{"formula": "Mn1 Na2 S4 Sn1", "sg": "I-4", "xc": "evGW@r2SCAN", "calculated electronic band gap [eV]": 3.5, "experimental value": "NaSn0.5Mn0.5S2 (alloy, trigonal, R-3m): band gap = 0.7 eV"}
{"formula": "Cd1 Cu2 Hf1 Se2 Te2", "sg": "Fmm2", "xc": "r2SCAN", "effective mass of electrons [mₑ]": 0.61}
{"formula": "Co4 Mn1 Sc1", "sg": "F-43m", "xc": "r2SCAN", "lowest zone-center optical phonon frequency (negative if imaginary) [cm^-1]": 161.7}
{"formula": "HfAgCu", "sg": "P4/nmm", "xc": "PET-OMat-S (machine-learned potential)", "bulk modulus [GPa]": 126}
{"formula": "Sn2 Zr1", "sg": "I4/mcm", "xc": "PET-MAD-S 1.6 (machine-learned potential)", "remark": "doubtful", "volume per atom [Å³ per atom]": 26}
{"formula": "N3 Ta4", "sg": "I4/mmm", "xc": "LDA", "volume per atom [Å³ per atom]": 11}
{"formula": "Ge1 Pb2 Si2", "sg": "R-3m", "xc": "HSE06", "remark": "doubtful: it includes the strain energy of another functional's geometry", "formation energy per atom [eV atom⁻¹]": 0.3}
{"formula": "Cd1 Mg1 P4 Si2", "sg": "I-4", "xc": "r2SCAN", "volume per atom [Å³ per atom]": 21}
{"formula": "Au1 Ge1 Rh2", "sg": "P4/mmm", "xc": "PET-OMat-S (machine-learned potential)", "remark": "without LO-TO splitting", "highest-frequency Γ mode without LO–TO splitting [cm^-1]": 226}
{"formula": "weberite-type La3TaO7", "sg": "Cmcm", "case": "uniaxial ε_[010] = -3%, ε⊥ = 0", "xc": "PBEsol", "E_strained − E_unstrained [meV per atom]": 7.618, "longitudinal stress in uniaxial tension (+) or compression (−) [GPa]": -5.702}
{"formula": "Mg2 S1 Se1 Te2 Zn2", "sg": "Pm", "xc": "PET-OMAD-S (machine-learned potential)", "formation energy per atom [eV atom⁻¹]": -0.8}
{"formula": "Al1 As2 Ga5 P4", "sg": "P3m1", "case": "ε_[11-20] = +2%, uniaxial", "xc": "PBEsol", "remark": "without LO-TO splitting", "highest-frequency Γ mode without LO–TO splitting [cm^-1]": 452}